Compound	Space group	System	Method	Remark	Result
ScInGa2O6	R3, No. 146	tin substituting for gallium (site 2 of 2), 25% Sn-doped	DFT (PBE)	doubtful	total spin magnetic moment of the cell 0.085 Bohr magnetons; maximum atom-resolved spin moment 0.029 Bohr magnetons
6H-ZnS	P63mc, No. 186	bromine substituting for sulfur (site 3 of 3), 16.7% Br-doped	revPBE	doubtful	total spin magnetic moment of the cell 0.225 Bohr magnetons; maximum atom-resolved spin moment 0.065 Bohr magnetons
TlSbO2	P4mm	Zn substituting for Tl, under -2.25% of biaxial strain in the (001) plane (on the ordered crystal's own axes), 25% Zn	DFT (LDA)	doubtful: the moment doesn't fit the electron count, so bands are partly filled on this k-mesh	total spin magnetic moment of the cell 0.567 Bohr magnetons; maximum atom-resolved spin moment 0.033 Bohr magnetons
ThGeO4	I41/amd, No. 141	tantalum substituting for thorium, 1/6 substitution	r2SCAN+D3(BJ)	-	total spin magnetic moment of the cell 1 Bohr magnetons